a Pca2_1 HfO2 (011) slab in vacuum (8 cation layers) (polar axis along c, 1×2 cell, OH⁻ added to the positive face and H⁺ to the negative face, 1 of each per 74 Å² cell) was studied in r2SCAN+rVV10 (remark: not checked against measurements), where its bulk energy difference ΔE, parent phase minus monoclinic (P21/c) phase equals 44.8 meV per cation.